Simulation summary

ordered Hg0.5Mg0.5Se [No. 160], on the lattice of HgMgS2 by LAK -> theoretical smallest direct gap 1.169 eV
C4H5F3O3 [No. 2], at 4.5 GPa by rVV10 -> theoretical band gap 4.68 eV